First-principles data

Q: What does vdW-DF3-opt1 give for the (001) surface of NbNi₂ in Cmcm (11.0 Å film)?
A: The density of states within about 0.2 eV of the Fermi level is 0.652 states/eV per atom.

Task: estimate the DFT (LDA) result for Cu₄Rh₃ in I4/mmm.
Answer: density of states within about 0.2 eV of the Fermi level 0.978 states/eV per atom

Task: estimate the DFT-PBEsol result for a (100) film of Sc2Ni6Si (about 8 Å thick (on the ordered crystal's own axes), with Pt for the outermost Ni).
Answer: density of states within about 0.2 eV of the Fermi level 0.617 states/eV per atom

Q: What does DFT (LDA) give for Cr₃Ge₂V₃ in R32?
A: The density of states within about 0.2 eV of the Fermi level is 0.492 states/eV per atom.

Task: estimate the HSE12 result for the (110) surface of RhPdZnGa in P4mm (6.4 Å film).
Answer: density of states within about 0.2 eV of the Fermi level 0.228 states/eV per atom

Q: What does DFT-r2SCAN give for a thin (100)-oriented layer of Ag₄PdSn (about 9 Å thick (on the ordered crystal's own axes), with Au for the outermost Ag) (remark: doubtful)?
A: The density of states within about 0.2 eV of the Fermi level is 0.248 states/eV per atom.

Q: What does mBEEF give for Cr₂GdSi₂ in I4/mmm?
A: The density of states within about 0.2 eV of the Fermi level is 0.675 states/eV per atom, the spin polarisation near the Fermi level is -21.10 % and the largest spin moment on one atom is 6.875 μB.

Task: estimate the HSEsol result for a thin (100)-oriented layer of AlCaGaZn₂ (about 10 Å thick ({100} on the underlying tetragonal axes), with Sn for the outermost Al).
Answer: density of states within about 0.2 eV of the Fermi level 0.332 states/eV per atom